## gas-phase reaction InMe3 + HF → InMe2F + CH4
transition-state theory on ωB97M-V//PBE0-D3(BJ) results
remark: not checked against measurements; the barrier from the reactants' complex may be much higher
log10(k_obs/s⁻¹) under pseudo-first-order conditions, 100 Pa co-reactant, 200 °C: 2.7
log10(k_obs/s⁻¹) under pseudo-first-order conditions, 100 Pa co-reactant, 300 °C: 2.8
log10(k_obs/s⁻¹) under pseudo-first-order conditions, 100 Pa co-reactant, 400 °C: 2.8